When 3R-MoTe2 (R3m) is calculated with r2SCAN+rVV10, the mean phonon frequency (Mo) is 206 cm-1 and the mean phonon frequency (Te) is 135 cm-1.
We ran r²SCAN on monoclinic S2TeZn3 (Cc) and found that its mean phonon frequency (Zn) is 144 cm-1, its mean phonon frequency (Te) is 125 cm-1 and its mean phonon frequency (S) is 263 cm-1.
When rhombohedral Br3ClI4Rb8 (R-3m) is calculated with r2SCAN+rVV10, the mean phonon frequency (Rb) is 71 cm-1, the mean phonon frequency (I) is 57 cm-1, the mean phonon frequency (Br) is 73 cm-1 and the mean phonon frequency (Cl) is 100 cm-1.
We ran r²SCAN on monoclinic Cr2MnSe4 (C2/m) and found that its mean phonon frequency (Mn) is 135 cm-1, its mean phonon frequency (Cr) is 219 cm-1 and its mean phonon frequency (Se) is 152 cm-1.
When rhombohedral In3S8TiY3 (R-3m) is calculated with r2SCAN+rVV10, the mean phonon frequency (Y) is 148 cm-1, the mean phonon frequency (In) is 54 cm-1, the mean phonon frequency (Ti) is 191 cm-1 and the mean phonon frequency (S) is 217 cm-1.
We ran r2SCAN+rVV10 on wurtzite InP (P6_3mc) and found that its mean phonon frequency (In) is 122 cm-1 and its mean phonon frequency (P) is 292 cm-1.
When orthorhombic BiClO3Se (Pnma) is calculated with r²SCAN, the mean phonon frequency (Bi) is 91 cm-1, the mean phonon frequency (Se) is 246 cm-1, the mean phonon frequency (Cl) is 130 cm-1 and the mean phonon frequency (O) is 414 cm-1.
When monoclinic HLi3O4Te (P2_1/m) is calculated with r2SCAN+rVV10, the mean phonon frequency (Li) is 432 cm-1, the mean phonon frequency (H) is 1595 cm-1, the mean phonon frequency (Te) is 179 cm-1 and the mean phonon frequency (O) is 404 cm-1.
We ran r2SCAN+rVV10 on TmAgTe2 (P-3m1) and found that its mean phonon frequency (Ag) is 57 cm-1, its mean phonon frequency (Tm) is 93 cm-1 and its mean phonon frequency (Te) is 104 cm-1.
When rhombohedral BaBr2H6N2 (R-3m) is calculated with r2SCAN+rVV10, the mean phonon frequency (Ba) is 77 cm-1, the mean phonon frequency (N) is 484 cm-1, the mean phonon frequency (H) is 1681 cm-1 and the mean phonon frequency (Br) is 88 cm-1.
We ran r²SCAN on beta-O7Si2Y2 (C2/m) and found that its mean phonon frequency (Y) is 193 cm-1, its mean phonon frequency (Si) is 589 cm-1 and its mean phonon frequency (O) is 485 cm-1.
When monoclinic Fe2LiN3Sr2 (C2/c) is calculated with r²SCAN, the mean phonon frequency (Li) is 397 cm-1, the mean phonon frequency (Sr) is 133 cm-1, the mean phonon frequency (Fe) is 245 cm-1 and the mean phonon frequency (N) is 440 cm-1.
When monoclinic GaNbO4 (P2/c) is calculated with r²SCAN, the mean phonon frequency (Ga) is 220 cm-1, the mean phonon frequency (Nb) is 252 cm-1 and the mean phonon frequency (O) is 463 cm-1.
When B2 BrCs is calculated with r2SCAN+rVV10, the mean phonon frequency (Cs) is 56 cm-1 and the mean phonon frequency (Br) is 76 cm-1.
We ran r2SCAN+rVV10 on triclinic Au2BaGeSSe3 (P1) and found that its mean phonon frequency (Ba) is 67 cm-1, its mean phonon frequency (Au) is 74 cm-1, its mean phonon frequency (Ge) is 201 cm-1, its mean phonon frequency (Se) is 149 cm-1 and its mean phonon frequency (S) is 245 cm-1.
When orthorhombic AuBiK2 (Cmcm) is calculated with r2SCAN+rVV10, the mean phonon frequency (K) is 99 cm-1, the mean phonon frequency (Au) is 58 cm-1 and the mean phonon frequency (Bi) is 74 cm-1.
When C6H7NS (Pc) is calculated with r2SCAN+rVV10, the mean phonon frequency (C) is 842 cm-1, the mean phonon frequency (H) is 1654 cm-1, the mean phonon frequency (N) is 721 cm-1 and the mean phonon frequency (S) is 247 cm-1.
We ran r²SCAN on cubic CoMnSnTi (F-43m) and found that its mean phonon frequency (Ti) is 182 cm-1, its mean phonon frequency (Mn) is 181 cm-1, its mean phonon frequency (Co) is 132 cm-1 and its mean phonon frequency (Sn) is 138 cm-1.
We ran r2SCAN+rVV10 on hexagonal NaPSr (P-62m) and found that its mean phonon frequency (Na) is 182 cm-1, its mean phonon frequency (Sr) is 107 cm-1 and its mean phonon frequency (P) is 198 cm-1.
When Sc4As3S (Cmmm) is calculated with r²SCAN, the mean phonon frequency (Sc) is 200 cm-1, the mean phonon frequency (As) is 178 cm-1 and the mean phonon frequency (S) is 234 cm-1.
We ran r²SCAN on Ag2GaBS4 (I-4) and found that its mean phonon frequency (Ag) is 72 cm-1, its mean phonon frequency (Ga) is 179 cm-1, its mean phonon frequency (B) is 552 cm-1 and its mean phonon frequency (S) is 281 cm-1.
We ran r²SCAN on rhombohedral InO12P3Zr2 (R-3c) and found that its mean phonon frequency (In) is 41 cm-1, its mean phonon frequency (Zr) is 232 cm-1, its mean phonon frequency (P) is 651 cm-1 and its mean phonon frequency (O) is 490 cm-1.
When Rb6H5Cl (C2/m) is calculated with r2SCAN+rVV10, the mean phonon frequency (Rb) is 65 cm-1, the mean phonon frequency (H) is 555 cm-1 and the mean phonon frequency (Cl) is 133 cm-1.
When Sr3Pd2O6 (C2/c) is calculated with r²SCAN, the mean phonon frequency (Sr) is 142 cm-1, the mean phonon frequency (Pd) is 230 cm-1 and the mean phonon frequency (O) is 403 cm-1.